* ordered Hf0.5Zr0.5O2 (I-4m2), under 2.5 GPa pressure: PET-OMat-S (machine-learned potential) average κL at 300 K 13.02 W/mK, basal-plane (⊥ c) lattice thermal conductivity at T = 300 K 16.16 W/mK, c-axis lattice thermal conductivity at 300 K 6.744 W/mK, direction-averaged lattice contribution to the thermal conductivity at 300 K with every element isotopically pure 13.10 W/mK